According to one-shot HSE06 on r2SCAN+rVV10 orbitals and geometries, a free-standing (211) slab of antipolar orthorhombic (Pbca) Hf0.5Zr0.5O2 with 5 cation layers (bare slab biaxially strained by +1.5%, Hf and Zr on alternating cation planes, indices based on a 10.0 × 5.2 × 5.1 Å unit cell) (remark: not checked against measurements) has an energy of the equally strained crystal that it was cut from relative to the bulk monoclinic (P21/c) phase without strain of 73.7 meV per cation.